- 2H-MoS2 in P63/mmc, interstitial Au: DFT-HSE06 distance from the Au atom to its nearest neighbour, S (charge +1) 2.20 Å, distance from the Au atom to its nearest neighbour, S (charge -1) 2.53 Å
- 2H-WS$_{2}$ in P6$_{3}$/mmc, Au substitutional on W: DD-RSH-CAM distance from the Au atom to its nearest neighbour, S (charge +1) 2.35 Å, displacement of the Au atom from the lattice site (charge +1) 0.48 Å, distance from the Au atom to its nearest neighbour, S (charge 0) 2.35 Å, displacement of the Au atom from the lattice site (charge 0) 0.50 Å, distance from the Au atom to its nearest neighbour, S (charge -1) 2.38 Å, displacement of the Au atom from the lattice site (charge -1) 0.62 Å